Computed values

Crystal  Case  Theory  Remark  Result
a-InGaZnO4 (cooling rate 270 K/ps)  O atom (bonded to 1 In, 1 Ga and 2 Zn; 3.08 Å from the defect) at an O vacancy (charge +2; the missing O was bonded to 1 In, 1 Ga and 1 Zn; nearest metals Zn at 1.9 Å, In at 2.2 Å, Zn at 2.5 Å, Ga at 3.1 Å and Zn at 3.4 Å)  LAK on r2SCAN geometries  such values missed their lab check; a learned potential made the glass; includes a lasting rearrangement of the glass  quadrupole coupling C_Q of ¹⁷O -2.05 MHz
amorphous In-Ga-Zn oxide (In:Ga:Zn = 1:1:2)  O atom (bonded to 1 In, 1 Ga and 2 Zn; 2.65 Å from the defect) at an O vacancy with one H 3.1 Å away (charge -1; as H on metal; the missing O was bonded to 1 In, 1 Ga and 2 Zn; the metals nearest to the vacant site are In at 1.7 Å, In at 2.1 Å, Zn at 2.2 Å, Ga at 2.7 Å and Zn at 3.2 Å)  LAK on r2SCAN geometries  such values missed their lab check; a learned potential made the glass; metals trap two of the electrons, and in HSE06 such forms are almost never as stable as charge +1; includes a lasting rearrangement of the glass  quadrupole coupling C_Q of ¹⁷O 3.04 MHz
amorphous In2O3  O atom (bonded to 4 In; 2.83 Å from the defect) at an O vacancy holding two H (charge +2; as one H on metal and a hydroxyl; the missing O was bonded to 4 In; nearest metals In at 2.0 Å, In at 2.3 Å, In at 2.4 Å, In at 2.9 Å and In at 4.0 Å)  LAK on r2SCAN geometries  such values missed their lab check; a learned potential made the glass  quadrupole coupling C_Q of ¹⁷O -2.14 MHz
amorphous mixed oxide of indium, gallium and zinc in the atomic proportions 4:1:1  O atom (bonded to 3 In and 1 Ga at 1.90 to 2.26 Å), quenched structure 5, no defects  HSE06 on r2SCAN geometries  such values missed their lab check; a learned potential made the glass  quadrupole coupling C_Q of ¹⁷O -2.84 MHz
amorphous indium gallium oxide with an atomic In:Ga ratio of 1:5  O atom (bonded to 2 Ga; 3.89 Å from the defect) at interstitial H (charge +1; as a hydroxyl; nearest metals Ga at 2.4 Å, Ga at 2.5 Å, Ga at 2.6 Å, In at 2.8 Å and Ga at 2.8 Å)  HSE06 on r2SCAN geometries  such values missed their lab check; a learned potential made the glass  quadrupole coupling C_Q of ¹⁷O 4.67 MHz
amorphous gallium zinc oxide with an atomic Ga:Zn ratio of 1:5  O atom (bonded to 3 Zn; 3.28 Å from the defect) at interstitial H (charge +1; as a hydroxyl; nearest metals Ga at 2.4 Å, Zn at 2.4 Å, Zn at 2.5 Å, Ga at 2.6 Å and Zn at 2.7 Å)  LAK on r2SCAN geometries  such values missed their lab check; a learned potential made the glass  quadrupole coupling C_Q of ¹⁷O 3.10 MHz
amorphous mixed oxide of indium, gallium and zinc in the atomic proportions 2:1:1  O atom (bonded to 2 In, 1 Ga and 1 Zn at 2.00 to 2.23 Å), quenched structure 8, no defects  HSE06 on r2SCAN geometries  such values missed their lab check; a learned potential made the glass  quadrupole coupling C_Q of ¹⁷O -2.25 MHz
amorphous gallium zinc oxide with an atomic Ga:Zn ratio of 1:2  O atom (bonded to 4 Zn; 3.43 Å from the defect) at interstitial H (charge +1; as a hydroxyl; nearest metals Ga at 2.5 Å, Zn at 2.6 Å, Zn at 2.7 Å, Ga at 2.8 Å and Zn at 3.0 Å)  LAK on r2SCAN geometries  such values missed their lab check; a learned potential made the glass; includes a lasting rearrangement of the glass  quadrupole coupling C_Q of ¹⁷O -1.14 MHz
amorphous Ga2O3  O atom (bonded to 3 Ga; 2.91 Å from the defect) at an O vacancy holding two H (charge +2; as one H on metal and a hydroxyl; the missing O was bonded to 3 Ga; nearest metals Ga at 1.7 Å, Ga at 2.1 Å, Ga at 2.9 Å, Ga at 3.3 Å and Ga at 3.4 Å)  r2SCAN meta-GGA  such values missed their lab check; a learned potential made the glass  quadrupole coupling C_Q of ¹⁷O 6.24 MHz; field-gradient asymmetry η 0.30
amorphous gallium zinc oxide with an atomic Ga:Zn ratio of 2:1  O atom (bonded to 2 Ga and 1 Zn at 1.83 to 1.96 Å), quenched structure 5, no defects  HSE06 on r2SCAN geometries  such values missed their lab check; a learned potential made the glass  quadrupole coupling C_Q of ¹⁷O 5.40 MHz
amorphous gallium zinc oxide with an atomic Ga:Zn ratio of 5:1  O atom (bonded to 3 Ga; 2.58 Å from the defect) at an O vacancy (charge 0; the missing O was bonded to 3 Ga; nearest metals Ga at 1.5 Å, Ga at 1.6 Å, Ga at 2.8 Å, Ga at 3.1 Å and Ga at 3.7 Å)  HSE06 on r2SCAN geometries  such values missed their lab check; a learned potential made the glass  quadrupole coupling C_Q of ¹⁷O 5.87 MHz
amorphous mixed oxide of indium, gallium and zinc in the atomic proportions 2:1:3  O atom (bonded to 1 In, 1 Ga and 3 Zn; 3.12 Å from the defect) at interstitial H (charge +1; as a hydroxyl; nearest metals Zn at 2.5 Å, Zn at 2.5 Å, Zn at 2.6 Å, In at 2.7 Å and In at 3.2 Å)  LAK on r2SCAN geometries  such values missed their lab check; a learned potential made the glass; includes a lasting rearrangement of the glass  quadrupole coupling C_Q of ¹⁷O 0.48 MHz
amorphous mixed oxide of indium, gallium and zinc in the atomic proportions 10:1:1  O atom (bonded to 4 In; 2.66 Å from the defect) (the higher in coupling of 2 such) at an O vacancy with one H 3.1 Å away (charge -1; as H on metal; the missing O was bonded to 4 In; the metals nearest to the vacant site are In at 1.7 Å, In at 1.9 Å, In at 2.2 Å, In at 3.1 Å and In at 3.7 Å)  r2SCAN meta-GGA  such values missed their lab check; a learned potential made the glass; it may ionize in a larger cell; metals trap two of the electrons, and in HSE06 such forms are almost never as stable as charge +1  quadrupole coupling C_Q of ¹⁷O 2.62 MHz; field-gradient asymmetry η 0.38
amorphous mixed oxide of indium, gallium and zinc in the atomic proportions 1:1:4  O atom (bonded to 1 In, 1 Ga and 1 Zn; 3.31 Å from the defect) at an O vacancy holding two H (charge +2; as one H on metal and a hydroxyl; the missing O was bonded to 2 In and 2 Zn; nearest metals In at 1.9 Å, Zn at 2.1 Å, Zn at 2.2 Å, Ga at 3.1 Å and In at 3.2 Å)  LAK on r2SCAN geometries  such values missed their lab check; a learned potential made the glass  quadrupole coupling C_Q of ¹⁷O 2.33 MHz
amorphous mixed oxide of indium, gallium and zinc in the atomic proportions 3:1:2  O atom (bonded to 1 In and 2 Ga; 3.18 Å from the defect) at an O vacancy holding one H (charge +1; as H on metal; the missing O was bonded to 1 In and 2 Zn; nearest metals Zn at 1.9 Å, Zn at 2.0 Å, In at 2.1 Å, In at 3.3 Å and Ga at 3.4 Å)  r2SCAN meta-GGA  such values missed their lab check; a learned potential made the glass  quadrupole coupling C_Q of ¹⁷O 5.17 MHz; field-gradient asymmetry η 0.27
amorphous In-Zn oxide (In:Zn = 2:1)  O atom (bonded to 2 In and 2 Zn at 1.88 to 2.24 Å), defect-free, quenched sample 7  r2SCAN meta-GGA  such values missed their lab check; a learned potential made the glass  quadrupole coupling C_Q of ¹⁷O -1.27 MHz; field-gradient asymmetry η 0.58